| formula | space group | case | theory | remark | result |
|---|---|---|---|---|---|
| AlFeMn2(100) | Imm2 | - | DFT (r2SCAN) | - | electron work function 3.98 eV |
| Zr3CeC2N2 | R-3m | - | DFT (r2SCAN) | - | cell volume per atom 13.5 Å3/atom |
| CuNi2Ta | C2/m | - | DFT (r2SCAN) | - | G 72 GPa; Young's modulus (Y) 193 GPa |
| Cu2BiSbS4 | Pmn21 | scheme: MBD-FI, parts: layers | HSE06+MBD-FI (on r²SCAN+rVV10's structures) | - | exfoliation energy E_exf from HSE06 with the MBD-FI dispersion correction 54.9 meV/Å² |
| SnCr3C6SbTe2 | P3m1 | neutral Vac_C, carbon chemical potential at its upper limit | DFT (r2SCAN) | - | formation enthalpy 7.79 eV |
| ThMn7Ag8F48 | P-1 | - | hybrid DFT (HSE06) | the magnetic order is undecided | net magnetic moment μ 0.20 μB per atom |
| Ni6Ga2O7 | Fm-3m | - | DFT (r2SCAN) | - | cell volume per atom 9.7 Å3/atom |
| RbAl6Si2F27 | C2 | - | hybrid DFT (HSE06) | - | calculated min. direct gap 9.42 eV |
| AlBe3CuO5(11-20) | R3m | - | DFT (r2SCAN) | - | IP 4.83 eV |
| Sr2SnGeO6 | I4/m | (103) surface | DFT (r2SCAN) | - | surface energy per unit area 1.22 J/m^2 |
| Bi5Y3O12 | I213 | element: O, temperature: 1200, vacancies: 2 | PET-MAD corrected by r²SCAN+U, by classical dynamics | - | Ea for O diffusion (2% O-site vacancies, DFT-corrected MLIP-MD) 0.74 eV |
| Nd3AsSe3 | I4132 | - | derived from a search for surface states (r²SCAN+rVV10) | 4f levels left out | surface-to-bulk band gap ratio (semilocal DFT) 87 % |